DFT results

When P at the Ir/TiN coincidence phase boundary with (111) planes facing each other and Ti-terminated TiN (solute at an Ir site, 1.2 Å from the interface plane, 1.02 nm² of interface per solute atom, matching 16:13 surface unit cells, rotated 13.9°, TiN at 0.8% and 0.8% strain) is calculated with r2SCAN meta-GGA (remark: not checked against measurements; an idealized interface, with no sites tried inside the TiN), the segregation energy from a substitutional site in bulk Ir (negative if bound) is -1.06 eV.
We ran r2SCAN meta-GGA on Ru segregant at the O-terminated Ir(111)/SiO2(0001) coincidence interface (SiO2 as α-quartz) (solute on the most open Ir site, one per 0.83 nm², 13:4 cell match, 13.9° rotation, SiO2 strain -0.4% and -0.4%) (remark: not checked against measurements; an idealized interface, with no sites tried inside the SiO2; the partner has distorted) and found that its segregation energy from a substitutional site in bulk Ir (negative if bound) is 0.06 eV.